| Compound | Symmetry | Case | Method | Remark | Result |
|---|---|---|---|---|---|
| ScCoGa₅ | P4/mmm | - | BEEF-vdW | - | electronic density of states near the Fermi level (within about 0.2 eV) 0.311 states/eV per atom |
| ZrNi₈ | I4/mmm | in the unit cell of ZrIr₈ | PBEsol | - | electronic density of states near the Fermi level (within about 0.2 eV) 1.666 states/eV per atom; spin polarization around the Fermi energy -68.09 %; max. atomic spin moment m_s 0.465 Bohr magnetons |
| MnAu5Sb | P4/mmm | - | LDA | - | electronic density of states near the Fermi level (within about 0.2 eV) 0.464 states/eV per atom; spin polarization around the Fermi energy -22.27 %; G_Hill 27.82 GPa; E_VRH 78.09 GPa; C11 160.4 GPa; C12 130.2 GPa |
| Ni₄AgSn₂Sb | I4/mmm | in the unit cell of Ni₄InSn₂Sb | r²SCAN+rVV10 | - | electronic density of states near the Fermi level (within about 0.2 eV) 0.658 states/eV per atom |
| ordered Zr₀.₅Ti₀.₅Pd | P4/mmm | (001)-plane biaxial strain: -1.5% | MS-PBEl | - | electronic density of states near the Fermi level (within about 0.2 eV) 0.837 states/eV per atom; mean carrier speed at the Fermi energy 4.045 10⁵ m/s; strain energy E_s 5.160 meV/atom; half-trace of the in-plane stress tensor (compression negative) -3.089 GPa |
| ZrRu₃Ge₂Si₂ | Pm | - | PBEsol | - | electronic density of states near the Fermi level (within about 0.2 eV) 0.599 states/eV per atom; G_Hill 30.42 GPa; E_VRH 86.19 GPa; Poisson's ratio from the Hill-averaged bulk and shear moduli 0.417; polycrystalline longitudinal elastic wave velocity v_l 5.010 km/s; polycrystalline transverse sound velocity 1.895 km/s |
| CrAl₃ | I4/mmm | uniaxial strain ε = +1% along [001] | SOGGA11 | not the ground state | electronic density of states near the Fermi level (within about 0.2 eV) 0.580 states/eV per atom; spin polarization around the Fermi energy 26.62 %; max. atomic spin moment m_s 1.831 Bohr magnetons |
| HfCoAl₅ | P4/mmm | - | PBEsol | - | electronic density of states near the Fermi level (within about 0.2 eV) 0.341 states/eV per atom |
| Ni₇Ge | P-6m2 | - | HISS | doubtful: the cell isn't fully relaxed | electronic density of states near the Fermi level (within about 0.2 eV) 0.232 states/eV per atom; spin polarization around the Fermi energy -21.49 %; max. atomic spin moment m_s 0.995 Bohr magnetons |
| In₃Au₂Sb₅ | C2/m | in the unit cell of In₃Ga₂Sb₅ | r²SCAN | - | electronic density of states near the Fermi level (within about 0.2 eV) 0.495 states/eV per atom |
| Cu3In2Sn3 | R-3m | - | HISS | doubtful: it relaxed to a cell whose proportions differ from the given one's by over 8% | electronic density of states near the Fermi level (within about 0.2 eV) 0.265 states/eV per atom |
| Hf₂VS₂Se₄ | P-3m1 | uniaxial strain ε = +1.6% along [0001] | rVV10 | - | electronic density of states near the Fermi level (within about 0.2 eV) 0.250 states/eV per atom; spin polarization around the Fermi energy 78.19 %; max. atomic spin moment m_s 1.245 Bohr magnetons; strain energy E_s 0.621 meV/atom; uniaxial tensile stress (negative in compression) 0.559 GPa |
| Ta₃NbW₂Ag₂ | Pmm2 | - | r²SCAN | - | electronic density of states near the Fermi level (within about 0.2 eV) 0.803 states/eV per atom |
| NiAg₂Cu₄ | R3m | at 10 GPa | r²SCAN | - | electronic density of states near the Fermi level (within about 0.2 eV) 0.380 states/eV per atom; spin polarization around the Fermi energy -22.52 %; max. atomic spin moment m_s 0.462 Bohr magnetons |
| TiTaRe2Mo2 | Imm2 | at 20 GPa | LDA | - | electronic density of states near the Fermi level (within about 0.2 eV) 1.074 states/eV per atom |
| Ni₂CuTe₆ | C2/m | - | mBEEF | - | electronic density of states near the Fermi level (within about 0.2 eV) 0.551 states/eV per atom |